Computed values

crystal; space group; case; theory; formation energy of the unrelaxed defect [eV]; change in total magnetic moment [Bohr magnetons]
perovskite CuSeO3; Pnma; neutral missing copper atom, Cu-rich; r²SCAN; 4.26; -3
GaAlN2; Pmc21; neutral missing nitrogen atom, site 2a at 0 0.17 0.39, N-rich; r²SCAN; 5.44; 1
NaCuO; I4/mmm; neutral missing copper atom, Cu-rich; r²SCAN; 1.86; 0.9
Nb3Cr3N; Fd-3m; neutral missing niobium atom, Nb-rich; r²SCAN; 4.27; -0.4